Computed values

DFT (r2SCAN) gives orthorhombic Ba₆Au₅P (Immm) a plasma frequency ωp of 2.69 eV, a root mean square (RMS) electron velocity on the Fermi surface of 3.57 ×10⁵ m/s, an interconnect figure of merit ρλ of 26.6 ×10⁻¹⁶ Ω m², a smallest intraband plasma frequency of 2.53 eV, a largest principal value of ωp of 2.98 eV and a ρλ product along the best axis of 21.8 ×10⁻¹⁶ Ω m².
DFT (r2SCAN) predicts that Sc6P5Se (C2/m) has a plasma frequency ωp of 3.48 eV, a root mean square (RMS) electron velocity on the Fermi surface of 7.13 ×10⁵ m/s, an interconnect figure of merit ρλ of 29.4 ×10⁻¹⁶ Ω m², a smallest intraband plasma frequency of 3.41 eV, a largest principal value of ωp of 3.56 eV and a ρλ product along the best axis of 27.7 ×10⁻¹⁶ Ω m².